First-principles data

LaB2C6 (P6/mmm); MACE-MPA-0 (machine-learned potential) (remark: doubtful: the cell and its end members may not have kept one structure); LaC8–LaB8 mixing energy (P6/mmm endmembers as reference): -223.9 meV/atom